formula & space group & case & functional & remark & result \\
\hline
aqueous one-electron couple [WOF4(H2O)]⁻ + e⁻ ⇌ [WF4(OH)2]²⁻ & - & - & PBE0-D3(BJ)/SMD//B3LYP-D4 with 12 explicit outer waters & the method's mean absolute error on like measurements is 0.19 V & E° vs SHE -1.09 V \\
ZrHfO4 & Pc & Mg substituting for Hf neighboring Ti substituting for Hf (Mg_Hf–Ti_Hf), polar orthorhombic phase, Hf and Zr in alternate (001) planes, charge -1, spin 1/2, about C1 symmetry, nucleus: Ti with 7 O at 1.78 to 2.57 Å, part of the defect, 3.8 Å from the atom with the most spin & DD-PBE0 on HSE06 geometries & transition-metal guests' couplings missed their lab check; this charge is never the stable one & isotropic hyperfine parameter a for ⁴⁷Ti 0.20 MHz; ⁴⁷Ti anisotropic hyperfine coupling b (A∥ = a + 2b) -0.07 MHz \\
H* + BBr* → B* + HBr* on W(110) & - & - & optB88-vdW//rev-vdW-DF2 & not checked against measurements & reaction energy E_rxn, non-interacting separate adsorbates 1.73 eV \\
Zn2SnO4 & P4122 & Na on Zn's site, on the 4a site with 6 O neighbours at a mean 2.12 Å & DD-RSH-CAM & this method missed its lab check on levels & zero-phonon line (ZPL) for electron capture at q = 0 2.93 eV; relaxation energy E_rel (electron capture, initial charge 0) 1.42 eV; mean phonon energy Eph for capture of an electron by the 0 charge state 47 meV; lower bound on the HR factor for electron capture at charge 0 30.2; classical electron capture barrier ΔEb (initial charge 0) 0.40 eV; Eem (radiative e⁻ capture, initial charge 0) 1.51 eV \\
Ga2O3 in the amorphous phase & - & O atom (bonded to 3 Ga; 3.21 Å from the defect) at an O vacancy (charge +2; the missing O was bonded to 3 Ga; nearest metals Ga at 1.4 Å, Ga at 2.0 Å, Ga at 2.3 Å, Ga at 2.7 Å and Ga at 3.3 Å) & r2SCAN & such values missed their lab check; a learned potential made the glass & ¹⁷O quadrupole coupling C_Q (eQV_zz/h) 4.77 MHz; quadrupolar asymmetry 0.82 \\
O-covered (6.4 atoms/nm²), Al/Ni-terminated NiAl(110) surface with one H adatom added & - & slab cell with a surface area of 0.94 nm² & optB88-vdW//rev-vdW-DF2 & the same calculation in rev-vdW-DF2 missed its lab check on clean surfaces; the search may have missed a lower arrangement of the layer & formation energy E_f with respect to gaseous H2 -0.24 eV; adsorption energy penalty vs. the clean surface (positive = weaker binding) 0.01 eV \\
gas-phase reaction Sc(N(CH3)2)3 + N2H4 → Sc(N(CH3)2)2(NH2NH) + HN(CH3)2 & - & - & ωB97X-D3(BJ) & - & entropy change of the reaction at 298 K and 1 bar 18.1 J/(mol K); vibrational zero-point term in ΔrH 0.9 kJ/mol \\
4H-SiC & P63mc & C-on-Si antisite defect neighboring F substituting for C (C_Si–F_C), occupying the hexagonal Si and quasi-cubic (k) C sites, and after gaining an electron the hexagonal C and hexagonal Si sites, net magnetization 1 μB in charge state -2 and 0 μB in charge state -3, metastable in charge state -3 & DD-r2SCAN & one charge is never the lowest (negative U) & mass-weighted lattice relaxation ΔQ between the -2 and -3 charge states 1.53 amu^½ Å; maximum atomic displacement between charge states -2 and -3 0.28 Å \\